Simulation summary

crystal & case & functional & remark & O K-edge XAS peak cross-section (1st of 3 peaks) [Mb] & σ$_{abs}$ at O K-edge peak 2 of 3 [Mb] & oxygen K-edge X-ray absorption cross section at peak 3 of 3 [Mb] \\
\hline
amorphous form of InGaZnO$_{4}$ & O atom (neighbours Ga at 1.92 Å (which has 4 O), Zn at 1.97 Å (4 O), In at 2.13 Å (5 O), Zn at 2.25 Å (5 O); 2.48 Å from the defect) at an O vacancy (charge 0; the missing O was bonded to 3 In and 1 Ga; nearest metals Ga at 1.8 Å, In at 2.0 Å, In at 2.3 Å, In at 2.6 Å and Ga at 3.6 Å), spectrum broadened by 1 eV, photon energies calibrated using the experimental ZnO peak & r²SCAN with half a core hole & not checked against measurements; a learned potential made the glass; it may ionize in a larger cell & 0.71 & 1.15 & 0.68 \\